Calculations on Y4Te7 (space group P-42m) with r2SCAN+rVV10 yield an Im ε_inter at ħω = 3 eV of 10 and an Im ε_inter at ħω = 5 eV of 12.
With r2SCAN+rVV10, we obtain for C7H5CaNO5 (space group P2_1/c) an atomic volume of 11 A^3/atom.
With r2SCAN meta-GGA, we obtain for Sc2TiZnC (space group P4/mmm) a bulk modulus B of 116 GPa.
With r2SCAN meta-GGA, we obtain for Ca2CuUS5 (space group Cmc2_1) a principal EFG component Vzz at the Cu site of 3.37 ×10²¹ V/m², an EFG asymmetry parameter η at the Cu site of 0.93, a magnitude of CQ(Cu) of 17.9 MHz and a highest-frequency Cu NQR line of 10.2 MHz.